{"compound": "monoclinic Zr5TiN6", "space_group": "C2/m, No. 12", "system": "Nb_Zr defect (site 1 of 3), site fraction 1/15", "method": "PET-OMat-S (machine-learned potential)", "energy of substitution [eV]": 1.58}